Within PBEsol, Ta2SiGe3 (space group P3m1) is found to have a density of electronic states g(E) within roughly 0.2 eV on either side of the Fermi level of 0.801 states/eV per atom.

Within HSE06, CuPd2Sc3 (space group P4/mmm, no. 123) is found to have a density of electronic states g(E) within roughly 0.2 eV on either side of the Fermi level of 0.564 states/eV per atom, a VRH shear modulus G of 49.69 GPa, a VRH Young's modulus of 129.0 GPa, a stiffness matrix element C11 of 183.5 GPa, a stiffness matrix element C12 of 65.16 GPa and a stiffness matrix element C13 of 70.95 GPa.

Within r²SCAN, La2NCl (space group R-3m) (on the lattice of La2CCl) is found to have a density of electronic states g(E) within roughly 0.2 eV on either side of the Fermi level of 0.286 states/eV per atom, a Fermi velocity averaged over the Fermi surface of 3.598 10⁵ m/s, a ħω_p (directional average) of 2.079 eV, a basal-plane Drude plasma energy ħω_p of 2.513 eV, a ρ0λ averaged over transport directions of 49.51 10⁻¹⁶ Ω m² and a basal-plane ρλ of 34.75 10⁻¹⁶ Ω m².

C2TiV (space group R-3m, no. 166) was studied in r²SCAN, where its density of electronic states g(E) within roughly 0.2 eV on either side of the Fermi level equals 0.407 states/eV per atom, its Fermi velocity averaged over the Fermi surface equals 4.268 10⁵ m/s, its ħω_p (directional average) equals 4.868 eV, its basal-plane Drude plasma energy ħω_p equals 4.802 eV, its ħω_p,c equals 4.998 eV and its ρ0λ averaged over transport directions equals 10.28 10⁻¹⁶ Ω m².

Within WC, CrFeV4 (space group P4/mmm, no. 123) is found to have a density of electronic states g(E) within roughly 0.2 eV on either side of the Fermi level of 0.690 states/eV per atom.

Within SCAN, Cd3Nb (space group Pm-3m, no. 221) is found to have a density of electronic states g(E) within roughly 0.2 eV on either side of the Fermi level of 0.398 states/eV per atom and a Fermi velocity averaged over the Fermi surface of 5.050 10⁵ m/s.

Al4CaCd (space group F-43m, no. 216) was studied in mBEEF, where its density of electronic states g(E) within roughly 0.2 eV on either side of the Fermi level equals 0.455 states/eV per atom.

Within PBEsol, AuLa2Sb (space group P4/mmm, no. 123) is found to have a density of electronic states g(E) within roughly 0.2 eV on either side of the Fermi level of 1.004 states/eV per atom, a Fermi velocity averaged over the Fermi surface of 2.906 10⁵ m/s, a VRH shear modulus G of 22.48 GPa, a VRH Young's modulus of 60.78 GPa, a stiffness matrix element C11 of 93.03 GPa and a stiffness matrix element C12 of 53.86 GPa.

LaSSeY (space group R3m, no. 160) was studied in HSE12s, where its density of electronic states g(E) within roughly 0.2 eV on either side of the Fermi level equals 0.339 states/eV per atom and its Fermi velocity averaged over the Fermi surface equals 5.560 10⁵ m/s.

Ba3InO (space group Pm-3m, no. 221) (under biaxial strain of +3% in the (001) plane, other dimensions fixed) was studied in BLYP, where its density of electronic states g(E) within roughly 0.2 eV on either side of the Fermi level equals 1.012 states/eV per atom and its ⟨σ∥⟩ (tension positive) equals 1.716 GPa.

Pd2ScZn3 (space group P6/mmm, no. 191) was studied in LDA, where its density of electronic states g(E) within roughly 0.2 eV on either side of the Fermi level equals 0.566 states/eV per atom.

Within r²SCAN, F6NaRh (space group R-3, no. 148) (biaxial ε∥ = -0.8%, (0001) plane) is found to have a density of electronic states g(E) within roughly 0.2 eV on either side of the Fermi level of 0.685 states/eV per atom, a spin polarization around the Fermi energy of -100 % and a maximum site-projected spin moment of 1.099 μB.